Simulation summary

Q: What does r2SCAN+rVV10 give for α-quartz beryllium fluoride?
A: The energy of formation is -3.52 eV per atom.
Experiment gives it a formation enthalpy of -1026.8 kJ/mol, or -3.5474 eV/atom (quartz type, 298 K).